{"formula": "Ag14Sn2Se9", "sg": "P-1", "xc": "DFT-r2SCAN", "Ag 4d orbital occupancy per atom": 9.8, "centre of gravity of the occupied Ag 4d states with respect to the top of the valence band [eV]": -4.00, "Sn 5s orbital occupancy per atom": 1.8, "centre of gravity of the occupied Sn 5s states with respect to the top of the valence band [eV]": -5.97, "Sn 5p orbital occupancy per atom": 1.9, "Se 4p orbital occupancy per atom": 4.8}
{"formula": "Tl3MoF7", "sg": "Cm", "xc": "r²SCAN+U", "effective DOS Nv (T = 300 K) [cm⁻³]": 6.5e+19, "energy separation to the next valence band of the same spin [eV]": 0.12, "energy separation between the spin-up and spin-down valence-band maxima [eV]": 1.23}
{"formula": "TiV3O8", "sg": "P1", "xc": "r²SCAN+U", "Ti 3d orbital occupancy per atom": 1.9, "centre of gravity of the occupied Ti 3d states with respect to the top of the valence band [eV]": -4.82, "V 3d orbital occupancy per atom": 2.9, "centre of gravity of the occupied V 3d states with respect to the top of the valence band [eV]": -4.11, "O 2p orbital occupancy per atom": 4.9, "centre of gravity of the occupied O 2p states with respect to the top of the valence band [eV]": -4.44}
{"formula": "Cu3Fe2(SeO3)6", "sg": "P2_1/c", "xc": "r²SCAN+U", "energy separation to the next valence band of the same spin [eV]": 0.12}
{"formula": "Sc2Zn2In", "sg": "Cmmm", "xc": "DFT-r2SCAN", "modulus of rigidity (G) [GPa]": 47.5, "elastic modulus (E) [GPa]": 119, "negative ratio of transverse to axial strain": 0.25, "calculated density [g/cm^3]": 5.80, "bulk modulus B [GPa]": 79.0, "universal anisotropy factor AU": 0.37}
{"formula": "RbYbFeSe3", "sg": "Cmcm", "case": "57Fe Mössbauer spectrum", "xc": "r²SCAN+rVV10", "isomer shift at Fe nuclei relative to bcc Fe [mm/s]": 0.37, "ΔEQ(Fe) [mm/s]": -1.17, "iron electric field gradient (Vzz) [×10²¹ V/m²]": -6.79, "EFG asymmetry (Fe)": 0.44, "atomic-sphere spin moment ms(Fe) [μB]": 3.40}
{"formula": "Pd10Au11Sn3", "sg": "P4mm", "xc": "DFT-r2SCAN", "Sn 5p orbital occupancy per atom": 2.4, "band center ε_5p − EF of occupied Sn states [eV]": -4.29}
{"formula": "ScTa3C4", "sg": "Cmmm", "xc": "DFT-r2SCAN", "bulk resistivity times mean free path along the axis where the product is largest [×10⁻¹⁶ Ω m²]": 13.4}
{"formula": "Zr2TaRu", "sg": "Imm2", "xc": "DFT-r2SCAN", "DOS at the Fermi level [per eV per atom]": 0.80}
{"formula": "BaSr2Ag2", "sg": "P4/mbm", "xc": "DFT-r2SCAN", "unscreened Drude ħω_p [eV]": 2.11, "smallest principal Drude plasma energy ħω_p [eV]": 1.98, "energy of the lowest plasmon mode [eV]": 4.07, "width of the transparency window above the plasmon [eV]": 0.00, "localized surface plasmon resonance quality factor −ε1/ε2 at 633 nm": 0.49, "solar absorptance of an opaque sample [%]": 38}
{"formula": "Li2MgSiO4", "sg": "P21/c", "xc": "DFT-r2SCAN", "effective mass of electrons along the crystallographic b axis [mₑ]": 0.50, "electron mass 16° off the ab-plane normal [mₑ]": 0.52, "me* at 16° from a [mₑ]": 0.53}
{"formula": "Cr3GaC", "sg": "Cmcm", "xc": "DFT-r2SCAN", "gallium electric field gradient (Vzz) [×10²¹ V/m²]": 7.31, "EFG asymmetry (Ga)": 0.52, "modulus of the gallium nuclear quadrupole coupling e²Qq/h [MHz]": 30.2, "highest ν_NQR(Ga) [MHz]": 15.8, "carbon electric field gradient (Vzz) [×10²¹ V/m²]": 0.77, "EFG asymmetry (C)": 0.56}
{"formula": "Fr2GeP2", "sg": "Ibam", "xc": "r²SCAN+rVV10", "conduction-band effective mass [mₑ]": 0.71}
{"formula": "LaIrGe2", "sg": "Immm", "xc": "DFT-r2SCAN", "unscreened Drude ħω_p [eV]": 2.88, "smallest principal Drude plasma energy ħω_p [eV]": 1.99, "energy of the lowest plasmon mode [eV]": 15.40, "solar absorptance of an opaque sample [%]": 51, "luminous transmittance of a 10 nm thick film [%]": 29, "bandwidth of hyperbolic dispersion [eV]": 0.00}
{"formula": "BaAcSbTe", "sg": "R3m", "xc": "r²SCAN+rVV10", "hole effective mass mh* in the (001) plane [mₑ]": 0.54, "c-axis hole mass mh,c [mₑ]": 0.71}
{"formula": "CaBiO3", "sg": "R-3", "xc": "DFT-r2SCAN", "ħω_p [eV]": 0.56, "rms electron group velocity at EF [×10⁵ m/s]": 1.50, "ρ·λ [×10⁻¹⁶ Ω m²]": 245, "lowest plasma frequency ωp [eV]": 0.17, "ωp,max [eV]": 0.67, "resistivity–mean free path product along the best axis [×10⁻¹⁶ Ω m²]": 169}